r2SCAN+rVV10 gives MgAgAcTe<sub>3</sub> (space group P2<sub>1</sub>/m, #11) a nearest neighbours (Ag–Te) of 2.82 Å, a nearest neighbours (Mg–Te) of 2.88 Å and a nearest neighbours (Ac–Te) of 3.32 Å.
r2SCAN+U+rVV10 gives MnNaCs<sub>2</sub>Br<sub>6</sub> (space group P-3m1, #164) a nearest neighbours (Mn–Br) of 2.61 Å, a nearest neighbours (Na–Br) of 2.85 Å and a nearest neighbours (Cs–Br) of 3.73 Å.
r2SCAN predicts that YbK<sub>2</sub>P<sub>4</sub>O<sub>12</sub> (space group I-4, #82) has a nearest neighbours (P–O) of 1.48 Å, a nearest neighbours (Yb–O) of 2.39 Å and a nearest neighbours (K–O) of 2.74 Å.
r2SCAN predicts that Sn<sub>2</sub>Ir<sub>2</sub>Mg (space group Pmmn, #59) has a nearest neighbours (Ir–Sn) of 2.66 Å and a nearest neighbours (Mg–Ir) of 2.76 Å.
r2SCAN predicts that IrY<sub>2</sub>La (space group Pnma, #62) has a nearest neighbours (La–Ir) of 2.72 Å and a nearest neighbours (Y–Ir) of 2.85 Å.
r2SCAN gives NpSrRa<sub>2</sub>O<sub>6</sub> (space group P2<sub>1</sub>/c, #14) a nearest neighbours (Np–O) of 2.07 Å, a nearest neighbours (Sr–O) of 2.46 Å and a nearest neighbours (Ra–O) of 2.79 Å.
r2SCAN predicts that W<sub>6</sub>VTa<sub>3</sub> (space group P2<sub>1</sub>/m, #11) has a nearest neighbours (V–W) of 2.69 Å, a nearest neighbours (W–W) of 2.71 Å and a nearest neighbours (Ta–W) of 2.73 Å.
r2SCAN gives Al<sub>4</sub>Ta<sub>2</sub>Zr (space group I4/mmm, #139) a nearest neighbours (Al–Al) of 2.63 Å, a nearest neighbours (Ta–Ta) of 2.70 Å and a nearest neighbours (Zr–Al) of 2.90 Å.
r2SCAN predicts that Ga<sub>3</sub>InZn<sub>4</sub>Ca<sub>2</sub> (space group P-4m2, #115) has a nearest neighbours (Zn–Ga) of 2.44 Å, a nearest neighbours (Zn–In) of 2.68 Å and a nearest neighbours (Ca–Ga) of 3.21 Å.
r2SCAN predicts that CuPdNi<sub>2</sub> (space group P4/mmm, #123) has a nearest neighbours (Ni–Ni) of 2.55 Å and a nearest neighbours (Pd–Cu) of 2.55 Å.
r2SCAN+rVV10 gives C<sub>4</sub>H<sub>10</sub>N<sub>8</sub>O<sub>8</sub> (space group P2<sub>1</sub>/c, #14) a nearest neighbours (H–N) of 1.02 Å, a nearest neighbours (C–H) of 1.09 Å and a nearest neighbours (O–N) of 1.23 Å.
r2SCAN gives Ca4Ir (space group I41/amd) a nearest neighbours (Ca–Ir) of 2.80 Å.
r2SCAN+rVV10 gives Bi<sub>3</sub>Ba<sub>2</sub> (space group Pnna, #52) a nearest neighbours (Bi–Bi) of 3.07 Å and a nearest neighbours (Ba–Bi) of 3.57 Å.
r2SCAN gives κ-Mo<sub>4</sub>Hf<sub>9</sub>S a nearest neighbours (Hf–S) of 2.66 Å, a nearest neighbours (Mo–Mo) of 2.69 Å and a nearest neighbours (Hf–Mo) of 2.86 Å.
r2SCAN gives Sn<sub>6</sub>Ta<sub>6</sub>Ca (space group P6/mmm, #191) a nearest neighbours (Ta–Ta) of 2.88 Å, a nearest neighbours (Ta–Sn) of 2.93 Å and a nearest neighbours (Ca–Sn) of 3.03 Å.
r2SCAN predicts that Ga<sub>4</sub>CuCo<sub>3</sub> (space group P4/mmm, #123) has a nearest neighbours (Co–Ga) of 2.46 Å and a nearest neighbours (Cu–Ga) of 2.58 Å.